Simulation summary

MgGaAlSeS2Te (P1); PBEsol+D3(BJ); energy of mixing ΔE_mix (reference states: MgGaAlSe₃Te and MgGaAlS₃Te, both in space group P1): -0.213 meV/atom